Computed values

crystal & functional & remark & result \\
\hline
amorphous Sb$_{27}$In$_{9}$Se$_{54}$S$_{10}$ & r2SCAN+rVV10 & - & CN_avg 2.685 \\
HfTe$_{2}$/monolayer PbI$_{2}$ contact & r2SCAN+rVV10 with HSE06 band edges & this method failed a lab check: a barrier's change between two contacts, against spectra & E$_{c}$ − E$_{F}$ at the interface 0.533 eV \\